First-principles data

Q: What does HSE06 give for LaYGa2 (space group P4/mmm)?
A: The density of states within about 0.4 eV of the Fermi level is 0.394 states/eV per atom.

Task: estimate the r²SCAN result for Pd replacing Au in NiAu3As8 (space group R-3) (with 16.7% palladium).
Answer: density of states within about 0.4 eV of the Fermi level 0.387 states/eV per atom

Task: estimate the r²SCAN result for Si substituting for Ti in Ti2AlC MAX phase (space group P63/mmc) (1 in 16).
Answer: density of states within about 0.4 eV of the Fermi level 0.372 states/eV per atom

Task: estimate the rVV10 result for a neutral missing S atom (site 2 of 3) in TaPt2S3Se3 (space group P3m1) (36 atoms per supercell).
Answer: density of states within about 0.4 eV of the Fermi level 0.388 states/eV per atom

Task: estimate the PBEsol result for Zn substituting for Ni in Ni4CuIn (space group F-43m) (1 in 16) (remark: not the ground state; doubtful).
Answer: density of states within about 0.4 eV of the Fermi level 0.987 states/eV per atom

Q: What does MS2 give for Zr3Co2Au (space group P4/mmm) (remark: doubtful: the cells may be in different spin or electronic states, so their differences needn't come from the stated change)?
A: The density of states within about 0.4 eV of the Fermi level is 0.800 states/eV per atom.

Q: What does mBEEF give for Mg5PbNb2Ir8 (space group Fmm2) (close pair) (remark: doubtful: the average over energy may be far from the value at the Fermi level itself, and can even change the other way)?
A: The density of states within about 0.4 eV of the Fermi level is 0.363 states/eV per atom.

Task: estimate the optB86b-vdW result for HfZrNi4 (space group F-43m).
Answer: density of states within about 0.4 eV of the Fermi level 0.942 states/eV per atom

Q: What does r²SCAN+rVV10 give for neutral interstitial Co in MgCo (space group Fd-3m) (24 atoms per supercell)?
A: The density of states within about 0.4 eV of the Fermi level is 0.783 states/eV per atom, the spin polarisation near the Fermi level is -54.75 %, the net spin moment of the cell is 19.61 μB and the largest spin moment on one atom is 1.949 μB.

Task: estimate the r²SCAN+rVV10 result for MoCrC2 (space group P-3m1).
Answer: density of states within about 0.4 eV of the Fermi level 0.477 states/eV per atom

Task: estimate the HSEsol result for Pb replacing Ag in AgAl6 (space group R-3m) (site fraction 1/4).
Answer: density of states within about 0.4 eV of the Fermi level 0.313 states/eV per atom

Q: What does r²SCAN+SOC give for Ba2Cu4GeSb3 (space group C222)?
A: The density of states within about 0.4 eV of the Fermi level is 0.338 states/eV per atom.

Q: What does HSE06 give for La2Ir3PdAl4 (space group P-4m2)?
A: The density of states within about 0.4 eV of the Fermi level is 0.501 states/eV per atom.

Task: estimate the PBEsol result for a neutral Ba vacancy (11-fold site) in Ba2VS4 (space group P21/m) (28-atom cell).
Answer: density of states within about 0.4 eV of the Fermi level 0.475 states/eV per atom, spin polarisation near the Fermi level 54.97 %, net spin moment of the cell 2 μB and largest spin moment on one atom 0.457 μB

Q: What does r²SCAN give for LaY3Au4Ge4 (space group C2/m)?
A: The density of states within about 0.4 eV of the Fermi level is 0.360 states/eV per atom.

Task: estimate the PBEsol result for Ni replacing Si in SrRhCoSi2 (space group I-4m2) (site fraction 1/10).
Answer: density of states within about 0.4 eV of the Fermi level 0.542 states/eV per atom

Task: estimate the r²SCAN+SOC result for a neutral missing Nb atom (site 1 of 3) in Nb5W3 (space group P4/mmm) (32 atoms per supercell).
Answer: density of states within about 0.4 eV of the Fermi level 0.954 states/eV per atom

Q: What does PBEsol give for a neutral missing Pd atom in Ti6IrPd (space group Pm-3) (32 atoms per supercell)?
A: The density of states within about 0.4 eV of the Fermi level is 1.423 states/eV per atom.

Q: What does r²SCAN give for Cd replacing Mg in Mg2ScNi9 (space group R-3m) (site fraction 1/6)?
A: The density of states within about 0.4 eV of the Fermi level is 0.871 states/eV per atom, the spin polarisation near the Fermi level is -43.13 %, the net spin moment of the cell is 9.933 μB and the largest spin moment on one atom is 0.464 μB.

Task: estimate the HSE06 result for Ag replacing Au in CaLaAuZn (space group F-43m) (site fraction 1/8).
Answer: density of states within about 0.4 eV of the Fermi level 0.576 states/eV per atom

Task: estimate the SOGGA result for a neutral missing Ga atom (site 1 of 2) in MgPt12Ga3 (space group P4/mmm) (32 atoms per supercell).
Answer: density of states within about 0.4 eV of the Fermi level 0.716 states/eV per atom

Task: estimate the HISS result for Mo substituting for Ti (next to 3 Ni and 11 Ti) in Ti13Ni2 (space group P-1) (7.69% Mo).
Answer: density of states within about 0.4 eV of the Fermi level 0.555 states/eV per atom

Task: estimate the r²SCAN result for Co substituting for Fe in UFeAs2 (space group P4/nmm) (25% Co) (remark: doubtful).
Answer: density of states within about 0.4 eV of the Fermi level 0.603 states/eV per atom, spin polarisation near the Fermi level -51.50 %, net spin moment of the cell 1.044 μB and largest spin moment on one atom 2.390 μB

Task: estimate the PBEsol result for TaRhNi2 (space group P4/mmm).
Answer: density of states within about 0.4 eV of the Fermi level 0.513 states/eV per atom, shear modulus (Hill average) 127.4 GPa, Young's modulus (Hill average) 328.4 GPa, Poisson's ratio (Hill average) 0.289, longitudinal speed of sound in a polycrystal 5.730 km/s and transverse speed of sound in a polycrystal 3.120 km/s

Q: What does r²SCAN give for Ge replacing Ga (site 1 of 5) in Ba2CuGa7 (space group Cmm2) (site fraction 1/21) (remark: doubtful)?
A: The density of states within about 0.4 eV of the Fermi level is 0.317 states/eV per atom.

Q: What does revTPSS give for Mg4Au2In (space group R-3m)?
A: The density of states within about 0.4 eV of the Fermi level is 0.324 states/eV per atom.

Task: estimate the rVV10 result for Al replacing Ge (site 3 of 3) in Ge3Bi2Te6 (space group P1) (site fraction 1/9).
Answer: density of states within about 0.4 eV of the Fermi level 0.229 states/eV per atom

Task: estimate the PBEsol+SOC result for Gd replacing vanadium in AlB2-type VB2 (site fraction 1/8).
Answer: density of states within about 0.4 eV of the Fermi level 0.407 states/eV per atom, net spin moment of the cell 6.504 μB, largest spin moment on one atom 6.610 μB and largest orbital moment on one atom, in size 0.015 μB

Task: estimate the PBEsol result for CaNbBi2O8 (space group Cmmm).
Answer: density of states within about 0.4 eV of the Fermi level 0.164 states/eV per atom, shear modulus (Hill average) 63.64 GPa, Young's modulus (Hill average) 165.7 GPa, Poisson's ratio (Hill average) 0.302, longitudinal speed of sound in a polycrystal 5.740 km/s and transverse speed of sound in a polycrystal 3.059 km/s

Q: What does HSE06 give for Hg replacing Au (site 3 of 4) in Au9CuIn2 (space group P4/mmm) (site fraction 1/18)?
A: The density of states within about 0.4 eV of the Fermi level is 0.268 states/eV per atom.

Task: estimate the PBEsol result for a neutral missing Sr atom in Sr3LaFe4O12 (space group Im-3m) (40 atoms per supercell).
Answer: density of states within about 0.4 eV of the Fermi level 0.279 states/eV per atom and largest spin moment on one atom 2.565 μB

Q: What does PBEsol give for Ni2SnSb (space group P-6m2)?
A: The density of states within about 0.4 eV of the Fermi level is 0.486 states/eV per atom.